Computed values

HfCo4As2 [P42/mnm], (100) surface, film thickness 7.0 Å; HISS; near-Fermi-level density of states (DOS, window half-width ≈ 0.2 eV): 0.209 states/eV per atom; near-EF spin polarization: 1.76 %; largest on-site spin moment: 2.087 μ_B